W2N3 (ditungsten trinitride) (space group P6_3/mmc, hexagonal), Br substituting for N (3-fold site), 1 in 24 / rVV10 / density of states within about 0.4 eV of the Fermi energy 0.354 states/eV per atom
ZrPd2Si2 (space group I4/mmm, tetragonal), neutral interstitial N atom, 25-atom cell / DFT-r2SCAN / density of states within about 0.4 eV of the Fermi energy 0.414 states/eV per atom
AuCu3 (space group P63/mmc), neutral Cu-on-Au antisite, 24-atom cell / PBEsol+D3(BJ) (remark: doubtful) / density of states within about 0.4 eV of the Fermi energy 0.332 states/eV per atom
AuHf (space group P4/nmm, tetragonal), neutral interstitial H atom, 32-atom cell / TM / density of states within about 0.4 eV of the Fermi energy 0.456 states/eV per atom
Nb2ZrVB3 (space group Cm) / DFT-PBEsol / density of states within about 0.4 eV of the Fermi energy 0.506 states/eV per atom / Hill shear modulus 98.50 GPa / Young's modulus (Voigt–Reuss–Hill average) 249.4 GPa / maximum zone-centre vibrational frequency of the computational cell 675.5 cm⁻¹ / formation energy referenced to the C2/m phases of Nb2V2B3 and Nb2Zr2B3 45.86 meV/atom / ν_H 0.266
HfCuAl5 (space group P4/mmm, tetragonal), neutral interstitial B atom, 28-atom cell / r2SCAN-L / density of states within about 0.4 eV of the Fermi energy 0.403 states/eV per atom
CuPtSb (space group F-43m, cubic), neutral Pt vacancy, 24-atom cell / DFT-r2SCAN / density of states within about 0.4 eV of the Fermi energy 0.470 states/eV per atom
In5NAs2Sb2 (space group Cm, monoclinic) / TM / density of states within about 0.4 eV of the Fermi energy 0.120 states/eV per atom
Ni2AuSn4 (space group R-3m, rhombohedral) / DFT-PBEsol / density of states within about 0.4 eV of the Fermi energy 0.377 states/eV per atom
Ir (iridium) (space group C2/m, monoclinic), neutral monovacancy (site 2 of 2), 27-atom cell / r2SCAN+SOC / density of states within about 0.4 eV of the Fermi energy 1.044 states/eV per atom
Sn3GeSi10 (space group Cm, monoclinic), neutral Si vacancy (site 6 of 10), 42-atom cell / HISS / density of states within about 0.4 eV of the Fermi energy 0.156 states/eV per atom
Co3PtPd (space group R3m, rhombohedral) / r2SCAN+rVV10 / density of states within about 0.4 eV of the Fermi energy 0.890 states/eV per atom / electron spin polarization in an energy window around E_F -67.63 % / maximum atom-resolved spin moment 2.103 μ_B
Ag5Cu2 (space group I4/mmm, tetragonal), neutral native Ag interstitial, 35-atom cell / DFT-r2SCAN / density of states within about 0.4 eV of the Fermi energy 0.263 states/eV per atom
Cu3Au-type TiPt3 / DFT (LDA) / density of states within about 0.4 eV of the Fermi energy 0.759 states/eV per atom
ordered Sn0.2Ge0.6Si0.2 (space group Imm2, orthorhombic), neutral Si vacancy (site 1 of 2), 30-atom cell / DFT-PBEsol / density of states within about 0.4 eV of the Fermi energy 0.233 states/eV per atom
L10 FePt (space group P4/mmm), Sn substituting for Fe, 1 in 16 / r2SCAN+rVV10 / density of states within about 0.4 eV of the Fermi energy 0.576 states/eV per atom / electron spin polarization in an energy window around E_F -54.20 % / total spin magnetic moment of the cell 53.47 μ_B / maximum atom-resolved spin moment 3.318 μ_B
Sr5Si2Bi (space group I4/mcm, tetragonal) / DFT-r2SCAN / density of states within about 0.4 eV of the Fermi energy 0.295 states/eV per atom
TiMn2Ge (space group Fm-3m), Ta substituting for Ti, 1 in 8 / GAM (remark: doubtful) / density of states within about 0.4 eV of the Fermi energy 0.720 states/eV per atom / electron spin polarization in an energy window around E_F -19.50 % / total spin magnetic moment of the cell 38.56 μ_B / maximum atom-resolved spin moment 3.056 μ_B
Ni3Sn-type Ti3In / r2SCAN+rVV10 / density of states within about 0.4 eV of the Fermi energy 1.121 states/eV per atom
YNi11Si (space group C2/m), neutral Ni vacancy (next to 8 Ni and 2 Si), 26-atom cell / DFT-PBEsol / density of states within about 0.4 eV of the Fermi energy 1.528 states/eV per atom / electron spin polarization in an energy window around E_F -14.55 % / total spin magnetic moment of the cell 2.795 μ_B / maximum atom-resolved spin moment 0.218 μ_B
Ca2MnPd9 (space group P4/mmm), neutral Ca vacancy, 24-atom cell / DFT-r2SCAN / density of states within about 0.4 eV of the Fermi energy 0.786 states/eV per atom / electron spin polarization in an energy window around E_F -10.91 % / total spin magnetic moment of the cell 11.49 μ_B / maximum atom-resolved spin moment 4.332 μ_B
Y2TiInN (space group P4/mmm), V substituting for Ti, 25% V / r2SCAN+D3(BJ) / density of states within about 0.4 eV of the Fermi energy 0.430 states/eV per atom / electron spin polarization in an energy window around E_F 6.87 % / total spin magnetic moment of the cell 7.689 μ_B / maximum atom-resolved spin moment 2.024 μ_B
Fe6Co4PdNi (space group P4mm, tetragonal), Mn substituting for Co (next to 5 Co and 8 Fe), 12.5% Mn / v2-sregTM / density of states within about 0.4 eV of the Fermi energy 0.859 states/eV per atom / electron spin polarization in an energy window around E_F -47.13 % / total spin magnetic moment of the cell 49.01 μ_B / maximum atom-resolved spin moment 2.911 μ_B
Sr2MnFeO6 (space group P4/mmm, tetragonal), neutral interstitial B atom, 40-atom cell / DFT-r2SCAN / density of states within about 0.4 eV of the Fermi energy 0.115 states/eV per atom / electron spin polarization in an energy window around E_F 23.14 % / total spin magnetic moment of the cell 30.86 μ_B / maximum atom-resolved spin moment 3.614 μ_B
Co4PtAl5 (space group P4/mmm), neutral Co vacancy (site 2 of 2), 40-atom cell / DFT-r2SCAN / density of states within about 0.4 eV of the Fermi energy 0.376 states/eV per atom
NbWMo2C2 (space group P2_1, monoclinic), neutral interstitial H atom, 24-atom cell / DFT-PBEsol / density of states within about 0.4 eV of the Fermi energy 0.478 states/eV per atom
Cu2HgPbSe4 (space group Amm2) / DFT-r2SCAN / density of states within about 0.4 eV of the Fermi energy 0.485 states/eV per atom
La2PdCuGe2 (space group P-6m2, hexagonal) / SG4 / density of states within about 0.4 eV of the Fermi energy 0.649 states/eV per atom
Sc3NiAu2 (space group P-3m1, trigonal), Pt substituting for Au (site 3 of 3), 25% Pt / HISS / density of states within about 0.4 eV of the Fermi energy 0.491 states/eV per atom
orthorhombic CaVO3, Cl substituting for O (5-fold site), 8.33% Cl / vdW-DF / density of states within about 0.4 eV of the Fermi energy 0.347 states/eV per atom / electron spin polarization in an energy window around E_F 80.39 % / total spin magnetic moment of the cell 4.995 μ_B / maximum atom-resolved spin moment 1.278 μ_B
Y5ScGa2O2 (space group Amm2, orthorhombic) / HSEsol+SOC / density of states within about 0.4 eV of the Fermi energy 0.541 states/eV per atom
Ba2Au3InGa4 (space group P-4m2, tetragonal), neutral Au vacancy (5-fold site), 30-atom cell / DFT-PBEsol / density of states within about 0.4 eV of the Fermi energy 0.511 states/eV per atom